Calculated properties

## zinc blende AlN with Mg on 25% of the cation sites and Ta on 12.5% of the cation sites, stress-free, one quasi-random Al30Mg12Ta6N48 cell
LDA results
remark: not checked against measurements
lattice constant a: 4.476 Å

## gas-phase ion-pair formation e⁻ + SnMe3(SiH3) → SnMe2(SiH3)⁺ + CH3⁻ + e⁻
PBE0-D3(BJ)//ωB97X-D3(BJ) results
remark: not checked against measurements
thermochemical threshold energy at 0 K: 9.30 eV

## the reaction CH2C(CH)OH* → CH2C(CH)O* + H* on Rh(111)
harmonic transition-state theory on r2SCAN+rVV10//rev-vdW-DF2 results
remark: the same calculation in rev-vdW-DF2 missed its lab check on barriers; the slab's lower magnetic state isn't used
log10 of the forward rate constant in s⁻¹ (200 °C): 5.4
log10 of the forward rate constant in s⁻¹ (300 °C): 6.7
log10 of the forward rate constant in s⁻¹ (400 °C): 7.6
log10 of the backward rate constant in s⁻¹ (300 °C, per site at unit coverages): 5.9

## one Li atom on suspended single-layer 1H-MoSe2 with two adjacent Se2 double vacancies, each an empty column, at the transition state for passing through
r2SCAN+rVV10 results
remark: the spin state depends on the k-mesh
Hirshfeld moment of Li: 0.13 μB
net spin moment: 3 μB

## InGaZnO4 (P2/m), Ga on Zn's site next to a vacancy of Zn, Ga and Zn ordered in rows, charge 0, spin 1/2, about Cs symmetry, nucleus: Ga with 5 O at 1.88 to 2.05 Å, part of the defect, 4.85 Å from the atom with the most spin
r2SCAN on HSE06 geometries results
remark: this charge is never the stable one; the isotropic part lacks core polarization; in a test radical the isotropic part was over 25% off the all-electron value
isotropic ⁶⁹Ga hyperfine coupling a: -4.06 MHz
axial ⁶⁹Ga hyperfine coupling b (A∥ = a + 2b): 0.20 MHz

## amorphous InGaZnO_x (In/Ga/Zn molar ratio 2/1/1), Zn atom (bonded to 4 O at 1.94 to 2.05 Å), defect-free, quenched sample 6
LAK on r2SCAN geometries results
remark: such values missed their lab check; a learned potential made the glass; the sign means little, as η is near 1
quadrupole coupling C_Q of ⁶⁷Zn: -22.2 MHz

## Al3Ti (#139), interstitial H (H_{i}) diffusion
r2SCAN+rVV10 on rescaled r2SCAN geometries results
remark: not checked against measurements
migration barrier for diffusion within the (001) plane (without zero-point energy): 0.46 eV
migration barrier for diffusion within the (001) plane (with zero-point energy from r2SCAN): 0.47 eV

## monoclinic HfO2 (P21/c), Ta on Hf's site
DD-RSH-CAM results
distance from the Ta atom to its nearest neighbour, O (charge +1): 1.93 Å
displacement of the Ta atom from the lattice site (charge +1): 0.03 Å
distance from the Ta atom to its nearest neighbour, O (charge 0): 2.01 Å
displacement of the Ta atom from the lattice site (charge 0): 0.03 Å
distance from the Ta atom to its nearest neighbour, O (charge -1): 2.09 Å
displacement of the Ta atom from the lattice site (charge -1): 0.06 Å

## gas-phase reaction Ta(CH3)3Cl2 → Ta(CH3)3Cl + Cl
rev-vdW-DF2//PBE0-D3(BJ) results
remark: not checked against measurements
reaction enthalpy at 298 K: 434.0 kJ/mol

## gas-phase dissociative ionization e⁻ + BMe2(SMe) → BMe2 + SMe⁺ + 2 e⁻
PBE0-D3(BJ)//ωB97X-D3(BJ) results
remark: not checked against measurements
thermochemical threshold energy at 0 K: 13.57 eV

## zinc-blende GaSb, B interstitial (B_{i})
r2SCAN+rVV10 results
remark: the guest may have taken a host atom's site
Bader charge of the B atom (defect charge +1): -0.34 e

## gallium-doped 4H-SiC (P6_3mc) with [Ga_Si] = 7.6×10²⁰ cm⁻³ (1.56% of that sublattice), periodic array of neutral dopants, site beside 4 C (hexagonal), at the undoped r2SCAN lattice, site symmetry 3m, no spin-orbit coupling
TASK on r2SCAN geometries results
remark: not checked against measurements; another form is close in energy, and other methods may prefer it
dopant scattering potential for holes (rms matrix element times cell volume, between states 0.59 Å⁻¹ apart and 0.14 eV from the band edge): 110 eV Å³

## bare RuAl(110), C atom (bonded to H, 2 C and Ru; one of 4 alike) of intact adsorbed tricarbonyl(1,3-cyclohexadiene)ruthenium, coverage 1.00 per nm²
r2SCAN+rVV10 results
bond length C-H: 1.09 Å
shortest bond length C-C: 1.41 Å
longest bond length C-C: 1.50 Å
bond length C-Ru: 2.35 Å
height above the adsorbate-free surface's top heavy atom: 3.5 Å

## surface reaction CH3CCH_ads → CH2CCH_ads + H_ads on single-crystal Cu(111)
r2SCAN+rVV10//rev-vdW-DF2 results
remark: not checked against measurements
reaction energy (each species adsorbed separately): 0.66 eV

## C (Fd-3m), under a constant hydrostatic pressure of 8 GPa, in tension along [100], other stresses relaxed, stress and strain counted from the hydrostatic state
r²SCAN results
transverse strain (perpendicular to the load and to [010], at 30% tensile strain): 0.9 %
transverse strain (perpendicular to the load and to [010], at 32.5% tensile strain): 1.3 %
transverse strain (perpendicular to the load and to [010], at 35% tensile strain): 1.7 %
transverse strain (perpendicular to the load and to [010], at 37.5% tensile strain): 2.2 %
transverse strain (perpendicular to the load and to [010], at 40% tensile strain): 2.6 %
transverse strain (perpendicular to the load and to [010], at 42.5% tensile strain): 2.9 %

## threefold-coordinated Ge atom bonded to two Ge and one O, close to the Al2O3/Ge(001) interface, 0.3 Å into the Ge from interface 2, the lower (001) face of Ge against Al2O3, total charge 0, reaction: Ge• + HF → Ge-F + H
RPBE results
remark: one path at one site in one model; the released atom ends up bonded, not free; a doubtful saddle; no saddle lies above both ends; not checked against measurements
energy of the transition state relative to the neutral dangling bond alone and HF in the gas: 0.71 eV

## gaseous SiFClI, name: chlorofluoroiodosilyl radical
r2SCAN-D4//ωB97X-D3(BJ) results
remark: not checked against measurements
vertical ionization energy: 8.97 eV
vertical electron affinity: 1.79 eV
adiabatic electron affinity: 2.77 eV
anion vertical detachment energy: 3.40 eV

## gaseous PO2I⁻, doublet, anion of: iododioxophosphorus
ωB97X-D3(BJ) results
zero-point energy: 0.218 eV

## V2N (#162), dissolved W, rich limits set by the pure elements or spontaneous vacancies, ignoring other compounds
optB86b-vdW on r2SCAN geometries results
remark: the same calculation in r2SCAN missed its lab check; this route is in doubt
equilibrium activation energy of diffusion by V vacancies, from its most stable site (V-rich): 5.89 eV
equilibrium activation energy of diffusion by V vacancies, from its most stable site (N-rich): 4.25 eV

## the aqueous reaction HF + Ga(OH)2(OGaF2(H2O))(H2O) → GaF3(H2O) + Ga(OH)3(H2O), undissociated molecules at 1 mol/L in pure water, no explicit solvent
LC-ωPBE-D3(BJ)/SMD//B3LYP-D4 results
remark: checked against only a few measurements; the continuum hydrates HF too weakly
Gibbs energy of reaction at 25 °C: 6.9 kJ/mol

## clean Si(001)-2×1, with its top three layers of Ge, reaction BH3(g) → BH2* + H* (dissociative adsorption) at the two atoms of one dimer (bare Ge and bare Ge), 2.36 nm² cell
r2SCAN+rVV10 results
remark: this method missed its lab check on barriers
activation barrier (from the adsorbed state): 0.13 eV
transition-state energy (relative to the separated reactants): -1.31 eV
reverse barrier: 0.14 eV

## amorphous In-Ga-Zn oxide (In:Ga:Zn = 2:1:2), Zn atom (bonded to 4 O; 2.43 Å from the defect) at interstitial H (charge -1; as a hydroxyl; nearest metals Zn at 2.4 Å, Zn at 2.4 Å, Zn at 2.6 Å, In at 2.9 Å and In at 3.0 Å)
r²SCAN results
remark: such values missed their lab check; a learned potential made the glass; it may ionize in a larger cell; metals trap two of the electrons, and in HSE06 such forms are almost never as stable as charge +1; includes a lasting rearrangement of the glass
quadrupole coupling C_Q of ⁶⁷Zn: -23.8 MHz
field-gradient asymmetry η: 0.81

## a Ge dangling bond (backed by two O and one Ge) near the interface of GeO2 on Ge(001) (model 2), 1.1 Å into the amorphous GeO2 from interface 1, total charge 0, reaction: Ge• + HF → Ge-F + H
HSE06 results
remark: one path at one site in one model; an end point may not be fully relaxed; the path dips below its start; not checked against measurements
energy of the initial state relative to the neutral dangling bond alone and HF in the gas: -0.04 eV

## AlN(10-10), outermost Al atoms each bonded to one NH2, outermost N atoms each bonded to one H, reaction N-AlMe(OiPr)* + H → N-Al(OiPr)(CH2)* + H2 (hydrogen abstraction by a radical; following N-H* + AlMe2(OiPr) → N-AlMe(OiPr)* + CH4; the grafted Al is bonded to one N and one NH2 of the surface), 0.93 nm² cell
HSE06-D3(BJ)//r2SCAN+rVV10 results
remark: not checked against measurements
activation barrier (from the adsorbed state): 0.35 eV
transition-state energy (relative to the separated reactants): 0.20 eV
reverse barrier (from the adsorbed products): 0.40 eV

## gas-phase reaction Rh(MeCp)(cod) + H2 → RhH(cod) + MeCpH, cod: 1,5-cyclooctadiene
ωB97M-V//PBE0-D3(BJ) results
remark: not checked against measurements
reaction enthalpy at 298 K: 207.2 kJ/mol
Gibbs energy of reaction at 298 K and 1 bar: 184 kJ/mol
Gibbs energy of reaction at 500 K and 1 bar: 167 kJ/mol
Gibbs energy of reaction at 700 K and 1 bar: 152 kJ/mol

## an O vacancy holding one H in amorphous In-Ga-Zn oxide (In:Ga:Zn = 1:3:2), mean over sites
HSE06 (relaxed in HSE06) + transition-state theory with r2SCAN prefactors results
remark: a learned potential made the glass; not checked against measurements
log10 of the lowest-barrier hop's rate per second (charge +1, from H on metal to a hydroxyl, at 100 °C): -2.5
log10 of the lowest-barrier hop's rate per second (charge +1, from H on metal to a hydroxyl, at 250 °C): 2.0
log10 of the lowest-barrier hop's rate per second (charge +1, from H on metal to a hydroxyl, at 400 °C): 4.5

## gaseous InCl2(OMe), name: dichloro(methoxo)indium
CCSD(T)//ωB97X-D3(BJ) results
remark: not checked against measurements
vertical ionization energy: 10.54 eV
adiabatic ionization energy: 9.71 eV
vertical electron affinity: 0.84 eV
adiabatic electron affinity: 2.10 eV
anion vertical detachment energy: 3.36 eV

## Si(100)-(2×1) slab with one OH at the same end of every dimer in a row and one H at the opposite end, Cl atom (in Cl2Hf; bonded to Hf; one of 2 alike) of the adsorbed product of the step O-H* + O-HfCl3* → (O)2HfCl2* + HCl (earlier: HfCl4 binds at O-H and loses Cl as HCl), coverage 0.85 per nm²
PBEsol ΔSCF on r2SCAN+rVV10 geometries results
remark: its lab check passed, but had no case like this; the product may have lower forms
core-level Cl 2p3/2 binding energy (from the vacuum level of the adsorbate-free surface, calibrated to one measured line): 204.00 eV

## hydroxylated β-Ga2O3(010) with 5.8 terminal and 5.8 bridging OH/nm², reaction O-H* + O-GaEt2* → (O)2GaEt* + C2H6 (later ligand exchange; following O-H* + GaEt3 → O-GaEt2* + C2H6; the grafted Ga is bonded to one O and one OH of the surface), 1.37 nm² cell
rev-vdW-DF2//r2SCAN+rVV10 results
remark: not checked against measurements
reaction energy (to the separated products): -0.30 eV
reaction energy (to the separated products, at the best site found): -0.39 eV
reaction energy (to the adsorbed products, before desorption): -0.63 eV
desorption energy of the gaseous product: 0.32 eV

## germanium (100)-(2×1) surface with one OH group and one hydrogen atom per dimer and the groups lined up on one side of the row, band of the Ge-H stretch of GeH bonded to three Ge (3 modes per cell) at the reacting site before the step O-H* + HfCl4 → O-HfCl3* + HCl, 1.3 nm² cell
rev-vdW-DF2 results
remark: not checked against measurements
infrared intensity (per cell, field normal to the surface): 58 km/mol

## SiC (#186), 4H polytype, in compression along [10-10], other stresses relaxed
RPBE results
true compressive stress (at 12% compressive strain): 56.4 GPa
true compressive stress (at 14% compressive strain): 63.5 GPa
true compressive stress (at 16% compressive strain): 66.3 GPa
true compressive stress (at 16.8% compressive strain): 66.9 GPa
true compressive stress (at 18% compressive strain): 66.6 GPa

## fluorinated rutile SnO2(110), with 4.7 terminal F and 4.7 bridging F per nm², after replacing 1.6 O per nm² by 2 F each, 1.29 nm² cell
HSE06//r2SCAN+rVV10 results
remark: a rebuilt layer, which a real surface needn't reach; sensitive to the slab's thickness
highest occupied level of the slab's upper half (relative to vacuum): -10.18 eV
lowest unoccupied level of the slab's upper half (relative to vacuum): -7.29 eV